Calculated properties

Within r2SCAN+U, Cs3CoO4 (space group Fmm2) is found to have a net magnetic moment μ of 0.00 μB/atom. KPdSb (space group Cmcm) was studied in DFT-r2SCAN, where its net magnetic moment μ equals 0.00 μB/atom. diantimony trioxide (Sb2O3) (space group Pnma) was studied in DFT-r2SCAN, where its net magnetic moment μ equals 0.00 μB/atom. Li2MgPt (space group F-43m) was studied in DFT-r2SCAN, where its net magnetic moment μ equals 0.00 μB/atom. AsOBr (space group P21/m) was studied in r2SCAN+rVV10, where its net magnetic moment μ equals 0.00 μB/atom. LiMgVO4 (space group I212121) was studied in DFT-r2SCAN, where its net magnetic moment μ equals 0.00 μB/atom. Within r2SCAN+D4, Lu2SiBr2 (space group P-3m1) is found to have a net magnetic moment μ of 0.00 μB/atom. RbBiTi2O6 (space group Amm2) was studied in DFT (LDA), where its net magnetic moment μ equals 0.00 μB/atom. Al(SeH)Se (space group Pma2) was studied in r2SCAN+D4, where its net magnetic moment μ equals 0.00 μB/atom. CuAuI2 (space group Cccm) was studied in r2SCAN+rVV10, where its net magnetic moment μ equals 0.00 μB/atom. PbCl2-type BaBrCl (space group Pnma) was studied in r2SCAN+D3, where its net magnetic moment μ equals 0.00 μB/atom. Within r2SCAN+rVV10, La3Sc (space group Pm-3m) is found to have a net magnetic moment μ of 0.00 μB/atom.